Calculated properties

At the PBE level, inverse perovskite SnSr3O (-1% uniaxial strain along [110]) shows a lowest ω_opt(Γ) (< 0 if imaginary) of 75.04 cm⁻¹.

At the optB88-vdW level, hexagonal La2O2S [P-3m1] (+2.4% biaxial strain in the (11-20) plane) shows a lowest ω_opt(Γ) (< 0 if imaginary) of 97.67 cm⁻¹.

At the PBE+D3(BJ) level, ordered InSe0.5S0.5 [R3m] (-0.75% uniaxial strain along [0001]) shows a lowest ω_opt(Γ) (< 0 if imaginary) of 41.73 cm⁻¹.

At the PBEsol level, chalcopyrite InAgSe2 [I-42d] (+2% biaxial strain in the (001) plane) shows a lowest ω_opt(Γ) (< 0 if imaginary) of 26.10 cm⁻¹.

According to PET-OMat-S (machine-learned potential), Ta2NbCN2 [Imm2] has a lowest ω_opt(Γ) (< 0 if imaginary) of 144.0 cm⁻¹.

According to PBEsol, YAlN2 [I41/amd] (on the lattice of YScN2) has a lowest ω_opt(Γ) (< 0 if imaginary) of -274.9 cm⁻¹.

According to PBE, an ultrathin sheet of WPI has a lowest ω_opt(Γ) (< 0 if imaginary) of 68.59 cm⁻¹.

According to LDA, Ag2CuSn [Pmm2] has a lowest ω_opt(Γ) (< 0 if imaginary) of 76.68 cm⁻¹.

At the SevenNet-0+D3(BJ) (machine-learned potential) level, MgSnN2 [R3m] shows a lowest ω_opt(Γ) (< 0 if imaginary) of 130.5 cm⁻¹.

According to MACE-MPA-0 (machine-learned potential), Pb2SeTe [P3m1] has a lowest ω_opt(Γ) (< 0 if imaginary) of 27.47 cm⁻¹.

At the PBEsol level, MoAl [Cmmm] (on the lattice of TiMo) shows a lowest ω_opt(Γ) (< 0 if imaginary) of -84.12 cm⁻¹.

According to PBE, rhombohedral KNbO3 [R3m] has a lowest ω_opt(Γ) (< 0 if imaginary) of 173.8 cm⁻¹, a mean electronic dielectric constant ε∞ of 5.121, a directionally averaged long-wavelength refractive index of 2.263 and an optical anisotropy Δn (ne − no) of -0.124. Experimentally, KNbO3 (Amm2) has an electronic permittivity of 4.69 and a refractive index of 2.33 (at 633 nm). Experimentally, KNbO3 (orthorhombic, Amm2) has a size of the birefringence of 0.1323 (single crystal, at 1064 nm).